crystal & space group & system & method & remark & result \\
\hline
InGaZnO$_4$ & P2/m & Co-for-Ga substitution, Ga and Zn ordered in rows, charge +1, spin 3/2, about Cs symmetry, nucleus: Ga with 5 O at 1.86 to 2.14 Å, 3.32 Å from the atom with the most spin, mean of 2 alike & PBEsol on HSE06 geometries & the ground state is unsure; the isotropic part lacks core polarization & gallium-69 contact hyperfine constant 8.88 MHz; dipolar hyperfine coupling T(⁶⁹Ga) (A∥ = A$_{iso}$ + 2T) 1.45 MHz \\
hydroxylated α-Al2O3(0001), with 15.3 bridging OH per nm² & - & Cl atom (bonded to Mo; one of 3 alike) of intact adsorbed MoOCl4, coverage 0.73 per nm² & HSE06 ΔSCF on r2SCAN+rVV10 geometries & its lab check passed, but had no case like this; a bond of the surface opens; less sure, as electrons probably drifted into a level that the hole pulls down; a charge-transfer final state, so the main line may lie higher & Cl 2p3/2 binding energy (referenced to the vacuum level of the adsorbate-free surface, calibrated to one measured line) 202.92 eV \\
isolated Cl⁰–Kr⁰ atom pair & - & head-on approach along the lowest potential curve found, at the stated c.m. energy & scalar-relativistic MP2 & not checked against measurements & minimum interatomic separation R$_{min}$ in a collision at 1 eV 2.286 Å; minimum interatomic separation R$_{min}$ in a collision at 3 eV 2.005 Å; minimum interatomic separation R$_{min}$ in a collision at 10 eV 1.676 Å; minimum interatomic separation R$_{min}$ in a collision at 30 eV 1.358 Å; minimum interatomic separation R$_{min}$ in a collision at 100 eV 1.056 Å; minimum interatomic separation R$_{min}$ in a collision at 300 eV 0.780 Å \\
isolated slab of 4 cation layers cleaved from bulk rutile TiO$_2$ (P42/mnm) along the (110) plane & - & in-plane lattice: relaxed, reference area: as cut, surfaces: bare & r2SCAN+rVV10 & the same calculation in HSE06 missed its lab check; the k-mesh can miss a band edge & average bulk-referenced IP of the two surfaces 7.46 eV \\
gaseous RuOF & - & at 10 Pa with 100 Pa N$_2$ as the bath gas & unimolecular rate theory on ωB97M(2)//PBE0-D3(BJ) & the same calculation in ωB97M-V missed its lab check on main-group rates; the fastest channel needs a change of spin, so may be far slower; a ground state's spin is unsure; spin-orbit coupling is treated only roughly & decadic logarithm of the maximum total rate coefficient for single-step unimolecular decomposition in s⁻¹ at 100 °C -58.2; decadic logarithm of the maximum total rate coefficient for single-step unimolecular decomposition in s⁻¹ at 200 °C -43.9; decadic logarithm of the maximum total rate coefficient for single-step unimolecular decomposition in s⁻¹ at 300 °C -34.6; decadic logarithm of the maximum total rate coefficient for single-step unimolecular decomposition in s⁻¹ at 400 °C -28.1 \\
peroxide defect formed by hole self-trapping (charge state +2) in amorphous In-Ga-Zn-O (In:Ga:Zn = 1:3:6) & - & within a few Å of an O atom contributing to the VBM, initially fourfold coordinated by Zn (1.93, 2.02, 2.03, 2.13 Å) & HSE & a learned potential made the glass; not checked against measurements, and a related check on crystals missed; a single hole may be bound too weakly; one site in one model; includes a lasting rearrangement of the glass; a lower form of another sort isn't counted & effective two-electron correlation energy (U_eff) -0.93 eV \\
amorphous SiO$_2$ surface with an OH density of 4.1 nm⁻² & - & full inhibitor layer of aniline (bound by aniline + OH* → C6H6N* + H2O), 1.45 nm² surface unit cell, packing density 3.4 molecules/nm² & optB88-vdW//r2SCAN+rVV10 & r2SCAN+rVV10 missed its lab check on layers' densities and losses; one patch of a glass that a learned potential made; the full layer is unfavourable at 200 °C and 100 Pa; the slab has a lower form; this layer may not form & mean ΔE$_{rxn}$ per molecule 0.03 eV; energy change on re-adsorption of the most loosely bound inhibitor molecule 0.12 eV \\
gaseous SiMeBr & - & name: bromo(methyl)silicon & B2GP-PLYP-D3(BJ)//ωB97X-D3(BJ) & not checked against measurements & IP_vert 8.78 eV; adiabatic ionization energy 8.36 eV; E(neutral) − E(anion) with both at the neutral equilibrium geometry 0.76 eV; adiabatic electron affinity (AEA) 0.96 eV; vertical detachment energy (VDE) of the anion 1.12 eV \\
Al(CH3CH(CH3)O)(N(CH3)2)2 adsorbed on Al-terminated γ-TiAl(110) & - & - & detailed balance with unit sticking on rev-vdW-DF2 & this method missed its lab check on binding energies & log10 k$_{des}$ (s⁻¹) at 200 °C -10.6; log10 k$_{des}$ (s⁻¹) at 300 °C -5.0; log10 k$_{des}$ (s⁻¹) at 400 °C -1.1 \\
CH$_2$* + O* → CH* + OH* on Mo(111) & - & - & rev-vdW-DF2 & - & C–H distance in the transition state, breaking bond 1.39 Å; H–O distance in the transition state, forming bond 1.30 Å; ν$_{imag}$ of the transition state (magnitude, slab frozen) 1398 cm^-1; net atomic Bader charges summed over the adsorbate in the transition state -1.79 e; ZPE(TS) − ZPE(reactant state) -0.13 eV \\
gas-phase dissociation GaHMeCl⁻ → GaHCl⁻ + CH3 & - & - & ωB97M-V//ωB97X-D3(BJ) & not checked against measurements & E$_{diss}$ at 0 K 1.74 eV \\
CH$_3$N(CH$_3$)CHC(CH$_3$)O* → CH$_3$N(CH)CH$_3$* + CH$_3$CO* reaction on nickel-terminated δ-Ni$_2$Si(100) (axes b < a < c) & - & - & optB88-vdW//rev-vdW-DF2 & not checked against measurements & ΔE$_{rxn}$ (species adsorbed separately) 0.61 eV \\
gaseous BMe(PH3) & - & name: methyl(phosphine)boron & CCSD(T)//ωB97X-D3(BJ) & not checked against measurements; a ground state's spin is unsure; a structure keeps a stray imaginary mode & IE_ad (rearranged cation structure) 5.74 eV \\
amorphous In-Ga-Zn oxide (In:Ga:Zn = 5:1:6) & - & Zn atom (bonded to 4 O; 2.48 Å from the defect) at interstitial H (charge -1; as a hydroxyl; nearest metals Zn at 2.4 Å, Zn at 2.5 Å, In at 2.5 Å, Zn at 2.5 Å and In at 2.9 Å) & r²SCAN & not checked against measurements; a learned potential made the glass; metals trap two of the electrons, and in HSE06 such forms are almost never as stable as charge +1; includes a lasting rearrangement of the glass; without the cell's charged background, about 0.2 eV higher per unit of positive charge; with the core hole its sign may differ & initial-state chemical shift of the Zn 1s binding energy from its mean in the defect-free film 0.35 eV; ΔE$_B$(Zn 1s, initial state) with respect to the same site in the defect-free cell 0.43 eV \\
the Σ3 (110) twist grain boundary in fcc Ir & - & - & PBEsol + spin-orbit coupling + Landauer transport & the same calculation in r2SCAN missed its lab check; may not be converged & area-normalized resistance 0.635 fΩ m²; R̄ 55.0 %; ballistic Landauer conductance per unit area 0.8656 ×10¹⁵ S/m² \\
SiO on Si-terminated TaSi$_2$(10$\bar{1}$2) & - & - & RPBE//rev-vdW-DF2 & the same calculation in rev-vdW-DF2 missed its lab check on binding energies & harmonic ΔG$_{ads}$ at 200 °C, 10 Pa -0.81 eV; harmonic ΔG$_{ads}$ at 300 °C, 10 Pa -0.56 eV; harmonic ΔG$_{ads}$ at 400 °C, 10 Pa -0.31 eV \\